* intermetallic Ti$_{2}$Ni (1 0 1) surface (I4/mcm), film thickness 13.2 Å: HSEsol density of states within about 0.2 eV of the Fermi level 0.795 states/eV per atom
* intermetallic Pt$_{4}$Au$_{5}$ (1 1 0) surface (I4/mmm), film thickness 18.1 Å: SG4 density of states within about 0.2 eV of the Fermi level 0.835 states/eV per atom